At the SOGGA level, Ba6Zn3InGe4 in C2 (remark: doubtful: it includes the strain energy of another functional's geometry) shows a formation energy per atom of -0.45 eV per atom.
According to r2SCAN+SOC, ZrPdAg in P63/mmc has a density of states N(E) averaged over approximately E_F ± 0.4 eV of 0.675 states/eV per atom.